First-principles data

[DFT (r2SCAN)] CuSbS in Pnma, (301) slab: E_vac − EF = 4.76 eV
[hybrid DFT (HSE06)] lanthanum zinc pentaborate in P2_1/c: calculated electronic band gap = 7.18 eV
[r2SCAN+rVV10] LiTeBr4 in P-1, (011) slab: IP = 6.21 eV
[DFT (r2SCAN)] CuBe in Pm-3m, (210) slab: E_vac − EF = 4.66 eV
[DFT (r2SCAN)] Zr4AlN2 in Cmcm: calculated electronic band gap = 0.00 eV
[hybrid DFT (HSE06)] MoHg8As7P8 in P1: calculated electronic band gap = 0.41 eV
[r2SCAN+U] Sr15Ni16TaO48 in P1: formation energy per atom = -1.87 eV atom⁻¹
[r2SCAN+U] Y3MoO7 in C222_1: formation energy per atom = -3.39 eV atom⁻¹